According to r2SCAN meta-GGA, a Hf₈C₃N₂(111) slab (#12) has a surface energy of 2.32 J/m2.
At the r2SCAN meta-GGA level, spinel CuTi₂S₄ shows a formation energy of -1.36 eV/atom.
According to r2SCAN meta-GGA, a SmHfZr₄GeNbO₁₆(001) slab (#3) has a surface energy of 1.50 J/m2.
At the r²SCAN's bands fitted to HSE06's (with spin-orbit coupling) level, ordered Hg₀.₅Zn₀.₅Te (#33) shows a band gap of the bands used, in HSE06 with spin-orbit coupling of 0.74 eV.
At the r2SCAN meta-GGA level, Ba₄NiO₅ (#129) shows a density of 6.12 g/cm³, an energy above competing phases of 41 meV/atom and a cohesive energy of 5.14 eV/atom.
At the r²SCANh level, Cs₃Lu₂Ge₃TaTeO₁₆ (#8) shows an electronic permittivity of 2.49, a lowest optical vibration at Γ of 33 cm⁻¹ and a highest vibration at Γ, with the longitudinal shift of 892 cm⁻¹.
At the r²SCAN+rVV10 level, spinel ZnIn₂S₄ (temperature: 300, grain: 20) shows a lattice thermal conductivity along c at 300 K by the Boltzmann equation in r2SCAN of 7.24 W/(m K).
At the HSE06 hybrid DFT level, Pt₂SnSiSe₂ (#146) shows a calculated band gap of 1.04 eV.
According to r²SCAN+rVV10, KMg₂BiSe (#11) has a formation energy of -0.94 eV/atom.
As measured, SnWO4 (β, cubic, P213) has a band gap of 2.6 eV. At the r2SCAN meta-GGA level, SnWO4 (C2/c) shows a calculated band gap of 2.74 eV.
In the lab, TaS3 (phase not stated) shows a density of 5.959 g/cm³ (x-ray). At the r²SCAN+rVV10 level, TaS₃ (#12) shows a density of 5.86 g/cm³, an energy above competing phases of -57 meV/atom, a cohesive energy of 5.32 eV/atom and a states at Fermi level of 0.10 per eV per atom.
According to r2SCAN meta-GGA, Ru₄TlSb₉Te₃ (#146) has a density of 8.40 g/cm³, an energy above competing phases of -1 meV/atom and a cohesive energy of 3.64 eV/atom.
According to r²SCAN+rVV10, 2H-MoS₂ (#194) (temperature: 300) has a share of the heat-carrying phonons' scattering that is by four-phonon collisions at 300 K by the Boltzmann equation in r2SCAN of 2.0 % and a free path beyond which half of the heat is carried at 300 K by the Boltzmann equation in r2SCAN of 159.0 nm.
At the r²SCAN+U level, AlMoO₄ (#65) shows a shear modulus of 130 GPa and a Young's modulus of 331 GPa.
According to r2SCAN meta-GGA, the (100) surface of Cr23C6-type Fe23B6 (Fm-3m) has a surface energy of 2.71 J/m2.
According to r2SCAN meta-GGA, LaIn(BO₃)₂ (#148) has a shear modulus of 48 GPa and a Young's modulus of 131 GPa.
According to r2SCAN meta-GGA, MgBeS₂ (#92) has a net magnetic moment of 0.00 μB/atom.
According to G0W0 with the Bethe-Salpeter equation (from r²SCAN), GeNbCl₅F₃ (#2) has a calculated optical gap by G0W0 and the Bethe-Salpeter equation of 1.05 eV, an energy of the lowest direct exciton by G0W0 and the Bethe-Salpeter equation of 1.05 eV and a binding energy of the lowest singlet exciton on G0W0's levels of 2.59 eV.
At the r2SCAN meta-GGA level, a HgCd₃In₂As₂S₄(210) slab (#1) shows a surface energy of 0.39 J/m2.
According to r²SCAN+rVV10, LaY₃Rh₃PtSbTe₃ (#38) (temperature: 600, phases: crystal) has a volume of the crystal at 600 K, by ab initio dynamics of 24.11 Å³ per atom.
At the r²SCAN+U level, NiPdRh₂O₆ (#146) shows a net magnetic moment of 0.00 μB/atom.
At the Boltzmann equation in r²SCAN level, La₂Hf₂O₇ pyrochlore shows a share of the lattice thermal conductivity that is tunnelling between modes at 300 K by the Boltzmann equation in r2SCAN of 21.00 %, a ratio of the best direction's lattice thermal conductivity to the worst's at 300 K by the Boltzmann equation in r2SCAN of 1.00, a lattice thermal conductivity in its worst direction at 300 K by the Boltzmann equation in r2SCAN of 2.75 W/(m K), a mean width of the phonons, as a share of their frequency, at 300 K by the Boltzmann equation in r2SCAN of 4.10 % and a mean lattice thermal conductivity in r2SCAN at 300 K of 2.8 W/(m K).
At the r2SCAN meta-GGA level, Mg₃PN (#167) shows a net magnetic moment of 0.00 μB/atom.
At the isotropic Eliashberg theory in PBEsol level, Ra₃ThHg₄ (#123) shows a superconducting temperature by isotropic Eliashberg theory of 0.3 K.